First-principles data

According to WC, the (010) surface of Au2Ag6Sb [Immm] (17.4 Å film) has a near-Fermi-level density of states (DOS, window half-width ≈ 0.2 eV) of 0.320 states/eV per atom.
At the r2SCAN level, the hexagonal Rh₂Zn₄GeSi (112̄0) surface [P6̄m2] (8.1 Å film) (remark: doubtful: the cells may differ in a second way, such as a distortion that only some of them made, so their differences needn't come from the stated change) shows a near-Fermi-level density of states (DOS, window half-width ≈ 0.2 eV) of 0.259 states/eV per atom.
According to r2SCAN, the (10-11) surface of Bi [P63/mmc] (7.7 Å film) (remark: doubtful) has a near-Fermi-level density of states (DOS, window half-width ≈ 0.2 eV) of 0.702 states/eV per atom.
At the r2SCAN-L level, tetragonal MgZrRh [P4/nmm] shows a near-Fermi-level density of states (DOS, window half-width ≈ 0.2 eV) of 0.542 states/eV per atom.